Computed values

Task: estimate the r²SCAN result for Al7N3Sb2As2 (space group P1).
Answer: hole effective mass (harmonic mean over directions) 0.932 m_e and median optical transition energy 4.326 eV

Q: What does rev-vdW-DF2 give for Cd4GeSiO8 (space group P2/m) (biaxial ε_∥ = +1.6%, (010) plane)?
A: The hole effective mass (harmonic mean over directions) is 2.052 m_e, the E_strain is 5.954 meV atom⁻¹ and the half-trace of the in-plane stress tensor (compression negative) is 4.998 GPa.

Task: estimate the GLLB-SC result for Sc2S2Se (space group Immm) (sheared by +3% between the [001] and [100] axes).
Answer: hole effective mass (harmonic mean over directions) 0.405 m_e

Q: What does r²SCAN give for HgMg2Zn2SeTe4 (space group Cm) (biaxial ε_∥ = -1%, (010) plane)?
A: The hole effective mass (harmonic mean over directions) is 0.272 m_e, the E_strain is 1.619 meV atom⁻¹ and the half-trace of the in-plane stress tensor (compression negative) is -0.820 GPa.

Q: What does r²SCAN give for CsK2InBr4 (space group I4/mmm) (pressurized to 2 GPa)?
A: The hole effective mass (harmonic mean over directions) is 0.403 m_e.

Q: What does BLYP+D3 give for ordered SrSe0.25Te0.75 (space group Cmmm)?
A: The hole effective mass (harmonic mean over directions) is 0.374 m_e.

Task: estimate the r2SCAN+D3(BJ) result for C6H3F3 (space group C2/c) (at 6 GPa) (remark: doubtful).
Answer: hole effective mass (harmonic mean over directions) 3.514 m_e

Task: estimate the mTASK result for Mg2Cd2Se3Te (space group C2).
Answer: hole effective mass (harmonic mean over directions) 0.541 m_e

Task: estimate the HSE06+D3(BJ) result for C6H2B2Cl2Se4 (space group P-1) (biaxial ε_∥ = -2%, (001) plane) (remark: doubtful).
Answer: hole effective mass (harmonic mean over directions) 2.240 m_e

Task: estimate the r²SCAN result for BaSr2CaSn2Ti2O12 (space group R3m).
Answer: hole effective mass (harmonic mean over directions) 1.213 m_e

Task: estimate the r²SCAN result for ordered Zn0.5Cd0.5Te (space group P-4m2) (under uniaxial strain of -3% in the [110] direction).
Answer: hole effective mass (harmonic mean over directions) 0.223 m_e, E_strain 3.001 meV atom⁻¹ and uniaxial stress (tension positive) -0.928 GPa

Q: What does vdW-DF2 give for Mg2AlBiO6 (space group R3) (remark: doubtful)?
A: The hole effective mass (harmonic mean over directions) is 2.231 m_e.

Task: estimate the r²SCAN result for C6H28N6S6Ge2 (space group P-1) (remark: doubtful).
Answer: hole effective mass (harmonic mean over directions) 9.107 m_e

Task: estimate the r²SCAN result for Kr (space group Im-3m) (pressurized to 2 GPa) (remark: doubtful).
Answer: hole effective mass (harmonic mean over directions) 1.519 m_e

Q: What does r2SCAN+D3(BJ) give for ordered Cd0.375Hg0.625O (space group P1) (pressurized to 4 GPa) (remark: doubtful)?
A: The hole effective mass (harmonic mean over directions) is 1.270 m_e.

Task: estimate the r²SCAN result for Be3CdHg3S7 (space group R3m) (-0.5% uniaxial strain along [0001]).
Answer: hole effective mass (harmonic mean over directions) 0.380 m_e, E_strain 0.211 meV atom⁻¹ and uniaxial stress (tension positive) -0.635 GPa

Q: What does DFT-LDA give for C10H10Br2O2 (space group Cc) (at 2 GPa)?
A: The hole effective mass (harmonic mean over directions) is 3.098 m_e.

Q: What does GGA-PBEsol give for In2O3 (space group Cmc21) (remark: doubtful)?
A: The hole effective mass (harmonic mean over directions) is 2.572 m_e.

Task: estimate the GGA-PBEsol result for Cu6TaVTe8 (space group P-4m2) (biaxial ε_∥ = +2%, (110) plane).
Answer: hole effective mass (harmonic mean over directions) 0.392 m_e, E_strain 4.157 meV atom⁻¹ and half-trace of the in-plane stress tensor (compression negative) 1.361 GPa

Task: estimate the r2SCAN+D3(BJ) result for Pt5PdS12 (space group C2/m) (under uniaxial strain of -0.8% in the [100] direction) (remark: doubtful).
Answer: hole effective mass (harmonic mean over directions) 0.970 m_e

Task: estimate the TASK result for YAlB2O6 (space group R-3) (remark: doubtful).
Answer: hole effective mass (harmonic mean over directions) 2.574 m_e

Task: estimate the r²SCAN result for In3GaAl2Sb6 (space group Cm) (Cm order with 67% unlike pairs).
Answer: hole effective mass (harmonic mean over directions) 0.092 m_e and E − E(Pm ordering) 0.283 meV atom⁻¹

Q: What does r²SCAN give for KTlCdSiS4 (space group I222)?
A: The hole effective mass (harmonic mean over directions) is 1.382 m_e.

Q: What does r2SCAN+D4 give for C12H18Cd2Cl4N6Se2 (space group P-1) (remark: doubtful)?
A: The hole effective mass (harmonic mean over directions) is 2.967 m_e.